Formula & Space group & Case & Theory & Remark & Result \\
\hline
GaP & - & oxygen–silicon complex (O$_{\mathrm{P}}$–Si$_{\mathrm{Ga}}$), q = +1, S = 1/2, approximate Cs symmetry & PBEsol on HSE06 geometries & this charge is never the stable one & total spin population on the Ga atoms 0.59 electrons; total spin population on the O atoms 0.08 electrons; total spin population on the P atoms 0.30 electrons; total spin population on the Si atoms 0.02 electrons \\
β-Ga$_2$O$_3$ & No. 12 & zinc–hydrogen complex (Zn$_{\mathrm{Ga}}$–H$_{\mathrm{i}}$), q = +1, S = 1/2, 4-fold coordinated Ga site with a mean O–Ga distance of 1.84 Å, approximate C1 symmetry & r2SCAN on HSE06 geometries & - & total spin population on the Ga atoms -0.02 electrons; total spin population on the H atoms 0.00 electrons; total spin population on the O atoms 1.01 electrons; total spin population on the Zn atoms 0.01 electrons \\